When the (010) surface of Pb3HgSeTe3 (Amm2) (18.2 Å film) is calculated with PBEsol, the E_surf is 0.36 J/m².

We ran PBE on the (010) surface of Mg2CdZnO4 (Cm) (6.7 Å film) and found that its E_surf is 0.96 J/m².

When Al(111) surface (Fm-3m, no. 225) (16.2 Å thick layer) is calculated with PBEsol, the E_surf is 0.97 J/m². In the lab, Al (fcc, Fm-3m) shows a mean surface energy of 1.14 J/m².

We ran r²SCAN on ordered ZnS₀.₇₅Se₀.₂₅(11-20) surface (P3m1, no. 156) (5.7 Å thick layer) and found that its E_surf is 0.48 J/m².

When Si₂CGe(11-20) surface (P3m1, no. 156) (3.5 Å thick layer) is calculated with PET-OMAD-S (machine-learned potential), the E_surf is 0.60 J/m².

We ran PBEsol on the (110) surface of TiMoN (I41md) (5.9 Å film) and found that its E_surf is 2.95 J/m².

When NiTeSe(11-20) surface (P3m1, no. 156) (5.6 Å thick layer) is calculated with PBEsol, the E_surf is 0.77 J/m².

When CSi₂(10-10) surface (P-3m1, no. 164) (5.5 Å thick layer) is calculated with Tersoff (force field), the E_surf is 1.66 J/m².

We ran PW91 on TiRu₂Cu(110) surface (P4/mmm, no. 123) (4.3 Å thick layer) (remark: doubtful: it includes the strain energy of another functional's geometry) and found that its E_surf is 1.71 J/m².

When CoWP(010) surface (Pnma, no. 62) (7.5 Å thick layer) is calculated with PBEsol (remark: doubtful: it includes the strain energy of another functional's geometry), the E_surf is 2.87 J/m².

We ran revPBE+D3(BJ) on InBAlAs₃(100) surface (Imm2, no. 44) (3.8 Å thick layer) (remark: doubtful: it includes the strain energy of another functional's geometry) and found that its E_surf is 0.82 J/m².

We ran CHGNet 0.3.0 (machine-learned potential) on C40 VSi₂(0001) surface (P6₄22, no. 181) (6.3 Å thick layer) and found that its E_surf is 0.85 J/m².

When VFeB₂(010) surface (Amm2, no. 38) (4.5 Å thick layer) is calculated with PBE, the E_surf is 3.69 J/m².

When PtNi₃Al₄(110) surface (P4/mmm, no. 123) (6.1 Å thick layer) is calculated with PBEsol, the E_surf is 1.64 J/m².

We ran PBE on PtTe(10-11) surface (R-3m, no. 166) (13.5 Å thick layer) (remark: doubtful: it includes the strain energy of another functional's geometry) and found that its E_surf is 0.70 J/m².

We ran PBEsol on NbV(010) surface (Cmmm, no. 65) (18.6 Å thick layer) (remark: doubtful: it includes the strain energy of another functional's geometry) and found that its E_surf is 2.45 J/m².